Formula, Symmetry, System, Theory, Remark, Result
RhAuS2, "P2/c, monoclinic", keeping the AuCoS2 lattice, PBEsol+DMFT, -, largest lasting moment of a d shell in the paramagnet 0.000 μB; largest instantaneous moment of a d shell 1.150 μB
InCuAuNi, "P42/mmc, tetragonal", -, optB88-vdW, doubtful: it includes the strain energy of another functional's geometry, energy relative to the F-43m order -4.164 meV/atom